Simulation summary

Calculations on the reaction As(CH3)3(g) → As(CH3)2* + CH3* (dissociative adsorption; As(CH3)2 goes to the P atom and CH3 to the In atom) at the two atoms of one dimer (bare In and bare P) on clean mixed-dimer 2×4 reconstruction of InP(001) (2.77 nm² cell) with r2SCAN+rVV10 (remark: its k-points omit Γ, so the gap may be too wide) yield a highest occupied level of the slab relative to the vacuum level before the reaction of -4.67 eV and an energy of the slab's lowest unoccupied state relative to the vacuum level before reaction of -3.30 eV.
With HSE06 hybrid DFT, we obtain for Mn on Ga's site next to Sn on Ga's site in wurtzite GaN (P63mc) (charge 0, spin 5/2, about C1 symmetry, nucleus: Ga with 4 N at 1.91 to 1.96 Å, 3.19 Å from the atom with the most spin) (remark: the isotropic part lacks core polarization) a ⁶⁹Ga isotropic hyperfine coupling of 8.61 MHz and a ⁶⁹Ga anisotropic hyperfine parameter b (A∥ = a + 2b) of 0.62 MHz.
Calculations on W_Hf near the amorphous HfO2/WSe2 monolayer heterointerface (1.8 Å into the amorphous HfO2 from interface 1, at a site bonded to 5 O) with HISS (remark: one site in one model; shallow levels aren't counted; includes a wider rearrangement of the stack) yield a stable charge state with the Fermi level at the VBM of monolayer WSe2 of 2 e and an energetically favored charge state for a Fermi energy at the bottom of the conduction band of single-layer WSe2 of 0.00 e.
Calculations on Cl on O's site in monoclinic ZrO2 (P21/c) (on the O site with 3 Zr neighbours at a mean 2.09 Å, net spin 0 μB at charge +1 and 1 μB at charge 0) with DD-r2SCAN (remark: such values missed their lab check) yield a vertical optical ionization energy, electron to the conduction band, initial charge state 0 of 1.65 eV.
With detailed balance with unit sticking on optB88-vdW//rev-vdW-DF2, we obtain for Al(Me-amd)(C2H5)2 adsorbed on Al-terminated NiAl(100) (Me-amd: N,N'-dimethylacetamidinate) (remark: the same calculation in rev-vdW-DF2 missed its lab check on binding energies; a bond is so stretched that an adsorbate may be little more than its pieces) a log10 of the rate constant for desorption in s⁻¹ at 200 °C of -12.4, a log10 of the rate constant for desorption in s⁻¹ at 300 °C of -6.2 and a log10 of the rate constant for desorption in s⁻¹ at 400 °C of -2.0.
Calculations on one impact of a neutral 25 eV Ar atom on Si(100)-(2×1), with one Cl on each dimer atom, after 3.4 exchanges per nm² of Cl for F (incident along the normal, on a line that passes 1.55 Å from F 1.5 Å above the top and 1.89 Å from Si at the top, slab at 0 K, at the moment of the greatest force on the projectile) with r2SCAN+rVV10 on r2SCAN geometries (remark: not checked against measurements; one trajectory, not a mean) yield a potential energy change ΔE_pot from the resting slab and far-off projectile of 12.77 eV.
With r2SCAN meta-GGA, we obtain for Ru on Ge's site in rutile GeO2 (P42/mnm) (net spin 3 μB at charge +1 and 2 μB at charge 0) (remark: such values missed their lab check) an E(q = +1, Req of q = 0) − E(q = +1, Req of q = +1) of 0.64 eV, a mean number of phonons emitted (Huang–Rhys factor) on relaxing in charge state +1 from the charge 0 geometry of 9.1, an effective vibrational energy ħΩ of the charge +1 state along the +1/0 configuration coordinate of 57 meV, an E(q = 0, Req of q = +1) − E(q = 0, Req of q = 0) of 0.65 eV, a mean number of phonons emitted (Huang–Rhys factor) on relaxing in charge state 0 from the charge +1 geometry of 9.3 and an effective vibrational energy ħΩ of the charge 0 state along the +1/0 configuration coordinate of 58 meV.
With r2SCAN molecular dynamics, we obtain for the recoil ejection of N from the surface of (110)-oriented molybdenum with 4.8 × 10¹⁴ nitrogen atoms/cm² added to its bare surface (kick along the outward normal to the N atom, which has 3 N-Mo bonds to the surface and is outermost, 0.84 nm² cell at 0 K) (remark: this method missed its lab check on differences between elements' cohesive energies; from the kinematics of one elastic head-on hit from behind, so not a sputtering threshold) a lowest helium ion kinetic energy that can impart the threshold recoil of 10.7 eV, a lowest neon ion kinetic energy that can impart the threshold recoil of 7.66 eV, a lowest argon ion kinetic energy that can impart the threshold recoil of 9.64 eV, a lowest krypton ion kinetic energy that can impart the threshold recoil of 15.1 eV, a lowest xenon ion kinetic energy that can impart the threshold recoil of 21.3 eV and an incident e⁻ energy at the onset of ejection by direct momentum transfer of 45.3 keV.
With r2SCAN on HSE06 geometries, we obtain for La on Zr's site next to interstitial H in ZrSiO4 (I41/amd) (charge +1, spin 1/2, about C1 symmetry, nucleus: La with 8 O at 2.29 to 2.58 Å, part of the defect, 2.58 Å from the atom with the most spin) (remark: this charge is never the stable one; the isotropic part lacks core polarization) a ¹³⁹La Fermi contact hyperfine coupling of 0.15 MHz and an anisotropic HF constant b of ¹³⁹La (defined by A∥ = a + 2b) of 24.7 MHz.
Calculations on Mn at the Ru(0001)/TiN(001) coincidence interface (substituting for Ru 1.4 Å from the interface plane, one solute atom per 1.01 nm², matched at 16:11 surface cells, rotated by 4.3°, TiN strained by 3.1% and -0.2%) with r2SCAN meta-GGA (remark: not checked against measurements; an idealized interface, with no sites tried inside the TiN) yield a segregation energy from substitutional solution in bulk ruthenium (negative when the solute is bound) of -0.40 eV.
Calculations on a C atom (in C3H9Si; bonded to 3 H and Si; one of 3 alike) of reacted SiMe3Cl (split into C3H9Si (on O) and Cl (on Pt)) on Pt(111), with a quarter layer of O in fcc hollows (2×2) (coverage 0.94 per nm²) with r2SCAN on r2SCAN+rVV10 geometries (remark: other products may be lower) yield a Bader effective charge of carbon in the ground state of -0.82 e, a Bader charge of C with the core hole (hole charge included) of -1.42 e, an extra electrons in the adsorbate's Bader volumes with the core hole relative to the ground state (overestimate of charge transfer) of 0.30 and a CLS_max − CLS_min for C 1s over like atoms (initial state) of 0.09 eV.
With transition-state theory on RPBE, we obtain for a lone Au adatom at a step of Ni(100) whose edge runs along a close-packed row (remark: the same calculation in r2SCAN+rVV10 missed its lab check on barriers; the prefactor is assumed, and may be tenfold off) a rate constant k(25 °C) per path for descent of the step by the exchange mechanism of 3.9e-05 s⁻¹, a rate constant k(100 °C) per path for descent of the step by the exchange mechanism of 0.085 s⁻¹, a rate constant k(250 °C) per path for descent of the step by the exchange mechanism of 550 s⁻¹ and a rate constant k(400 °C) per path for descent of the step by the exchange mechanism of 71000 s⁻¹.
With HISS, we obtain for magnesium substituting for silicon adjacent to a silicon-on-carbon antisite defect in 4H-SiC (on the hexagonal site of Si and the quasi-cubic site of C, net spin 2 μB at charge +2 and 1 μB at charge +1, in a metastable form at charge +2) (remark: it has rearranged away from the named sites; one charge is never the lowest (negative U); such values missed their lab check) a vertical emission energy for recombination of a conduction band electron with the defect in charge state +2 of 1.74 eV, a vertical optical ionization energy, electron to the conduction band, initial charge state +1 of 3.31 eV, a vertical PL energy, valence band hole captured by the defect at q = +1 of 0.37 eV and a vertical excitation energy from the VBM to the defect level, initial charge state +2 of 1.94 eV.
With B3LYP-D4/C-PCM with no outer waters, we obtain for aqueous [Ce(C6H4O2)2(H2O)4]⁻ (distorted dodecahedral, doublet, ligand bound by 4 phenolic O; ligand, in any protonation state: catecholate) a bond distance d(O–H) for the H with the most positive atomic charge of 0.970 Å, a ZPVE of 699.4 kJ mol⁻¹ and a ligancy of Ce of 8.
With r2SCAN on r2SCAN+rVV10 geometries, we obtain for a Sn atom (in C6H18SbSi2Sn; bonded to Sb, and to O of the surface) of the adsorbed product of the step O-SnCl* + Sb(SiMe3)3 → O-Sn(Sb(SiMe3)2)* + SiMe3Cl (earlier: SnCl2 binds at O-H and loses Cl as HCl) on α-cristobalite SiO2 (101) with silanol number αOH = 4.9 nm⁻² (single silanols) (coverage 0.61 per nm²) (remark: the product may have lower forms) a Bader effective charge of tin in the ground state of 0.93 e.
Calculations on the gas-phase ligand exchange Sn(CH3)4 + Si2H6 → SnH(CH3)3 + CH3SiH2SiH3 with transition-state theory with Eckart tunneling on ωB97M-V//ωB97X-D3(BJ) (remark: not checked against measurements) yield a log10 of the high-pressure-limit rate constant (cm³ molecule⁻¹ s⁻¹) at 100 °C of -48.6, a log10 of the high-pressure-limit rate constant (cm³ molecule⁻¹ s⁻¹) at 200 °C of -41.3, a log10 of the high-pressure-limit rate constant (cm³ molecule⁻¹ s⁻¹) at 300 °C of -36.5 and a log10 of the high-pressure-limit rate constant (cm³ molecule⁻¹ s⁻¹) at 400 °C of -33.1.
With rev-vdW-DF2//r2SCAN+rVV10, we obtain for the removal of one surface atom as Co(g) on H/Co(0001) with 4.8 H atoms nm⁻² adsorbed on the originally clean surface (0.63 nm² cell) (remark: not checked against measurements; an upper bound) an E_removal (easiest site found, any ligands from the surface) of 6.56 eV.
With r2SCAN+rVV10, we obtain for the etch step (*Ge)(*GeH)Ge(OH)2 + H2O(g) + NH3(g) → (*Ge)Ge(OH)3 + *GeH2 + NH3(g) (H2O breaking the Ge-Ge chain bond, with NH3 as the proton's relay; once the site has reacted with 1 H2O) on H/Ge(110) at a coverage of one H on every top-layer Ge atom (1.36 nm² cell) a TS imag. freq. (lower limit) of 748 1/cm.
With RPBE on rescaled r2SCAN geometries, we obtain for an unsupported (0001) film with a thickness of 1.9 nm, made of VSi2 (P6222) (9 atomic layers, 300 K, current along [10-10]) (remark: not checked against measurements) a ballistic conductance normalised to width of 7.71 G₀/nm, an area-specific ballistic conductance G_bal/A of 0.311 ×10¹⁵ S/m², an area-normalized ballistic conductance relative to bulk of 0.759, a conductivity ratio σ/σ_bulk assuming equal, constant relaxation times of 0.695 and a G↑/(G↑ + G↓) in the ballistic limit (↑ = majority spin) of 49 %.
With r2SCAN with HSE06 band edges, we obtain for bromine substituting for fluorine in α-AlF3 (R-3c) (remark: the carriers may be the host's own; a charge may not be stable) a most positive stable charge state of 3 e.
With r2SCAN meta-GGA, we obtain for a substitutional rhodium dopant in Re (P63/mmc) a net Bader charge of rhodium of -0.49 e, a magnetic moment on the Rh atom of 0 Bohr magnetons, a V_rel of -1.4 Å³ and a shortest Rh-Re interatomic distance of 2.72 Å.
With r2SCAN meta-GGA, we obtain for a Zn atom (neighbours O at 1.97, 1.98 and 2.12 Å; H at 1.63 Å; nearest metal Zn at 2.93 Å; 1.63 Å from the defect) at interstitial H (charge -1; as H on metal; nearest metals Zn at 1.6 Å, Zn at 1.7 Å, Zn at 2.8 Å, Zn at 3.1 Å and Zn at 3.2 Å) in amorphous In-Zn-O with In:Zn = 1:3 (remark: such values missed their lab check; a learned potential made the glass; usually not the lowest form at this charge; includes a lasting rearrangement of the glass) a ⁶⁷Zn NQCC (C_Q) of 12.1 MHz and a quadrupole asymmetry parameter η of 0.30.
Calculations on a thermal ALD NiSi film on a NiSi(111) substrate with mixed Ni/Si termination, dosed with Ni(C5H4C2H5)2, then Si2H6 (doses: 10 Pa for 2 s then 100 Pa for 10 s, with 5 s purges) with a mean-field microkinetic model on optB88-vdW//rev-vdW-DF2 (worse than guessing on published processes) (remark: this model missed its lab check; growth from the precursor alone may be false; the model has no sink for the precursor's carbon, so any that stays limits growth; unlimited, CVD-like growth from an endless supply of gas, off the film's composition, with solid C favoured; the amount may depend on the film's assumed reach) yield a net GPC (Ni, 300 °C) of 46 atoms/nm², a net GPC (Si, 300 °C) of 92 atoms/nm², a net GPC (Ni, 400 °C) of 71 atoms/nm² and a net GPC (Si, 400 °C) of 140 atoms/nm².
Calculations on aluminum substituting for hafnium in ordered Hf0.5Zr0.5O2 (Pc) (net spin 1 μB at charge 0 and 0 μB at charge -1) with DD-r2SCAN (remark: the same atoms are lower as another defect) yield a (-1/0) defect level above the top of the valence band of 1.48 eV and a (-1/0) defect level below the bottom of the conduction band of 4.85 eV.